DFT results

## monoclinic Bi2Sb2SeTe5 (space group Pm)
PET-OMat-S+D3(BJ) (machine-learned potential) results
formation energy: -0.20 eV/atom

## ZnSiN2 (space group R3m), Cu substituting for Zn, 1 in 7
DFT-PBE results
lattice constant a: 3.071 Å
lattice constant c: 15.74 Å
mean distance from the doped site to its 4 nearest neighbours: 1.998 Å
change in volume per atom: -0.623 %

## orthorhombic TiThB4 (space group Cmmm), neutral Th vacancy (V(Th)), supercell of 24 atoms
DFT-PBEsol results
density of states within about 0.4 eV of the Fermi level: 0.359 states/eV per atom

## (100)-oriented orthorhombic B3NP2 surface (space group Imm2), 6.0 Å thin film
LAK results
remark: doubtful: it includes the strain energy of another functional's geometry
surface energy: 1.18 J/m2

## (0001)-oriented rh-indium oxide surface, 9.7 Å thin film
HSE06@PBE results
ionization energy: 7.71 eV
measured: In2O3 (Ia-3): ionisation energy 8.15 eV

## trigonal Hg3Cd3Se5Te (space group P3m1), neutral Se vacancy (V(Se)) (site 5 of 5), supercell of 36 atoms
PW91 results
net spin moment of the cell: 0.000 μB
largest spin moment on one atom: 0.000 μB

## monoclinic SiGe (space group Cm), neutral Ge antisite on the Si site (Ge(Si)) (next to 3 Ge and 1 Si), biaxially strained by -2% in the (11-20) plane ({110} in cubic notation), cell of 32 atoms, germanium-rich conditions
SevenNet-0+D3(BJ) (machine-learned potential) results
formation energy: -0.02 eV

## tetragonal MoV2WO10 (space group P-4)
DFT-HSE06 results
computed band gap: 2.10 eV

## CsCl-type CoBe, neutral Co vacancy (V(Co)), 32-site supercell, μ_Co at the Co-rich limit
PET-OMat-S (machine-learned potential) results
formation energy: 1.68 eV

## monoclinic In4TeSe2S (space group Pm)
PBE+D3(BJ) results
lowest optical phonon at the zone centre (negative if imaginary): 36.06 cm⁻¹

## tetragonal In2Ni4ReMn (space group P4/mmm)
DFT-PBE results
net magnetic moment: 0.59 μB/atom

## monoclinic Al3Ga2ScN6 (space group Cm)
r2SCAN0 results
computed widest gap near the Fermi level: 5.387 eV
computed gap between filled and empty levels: 5.387 eV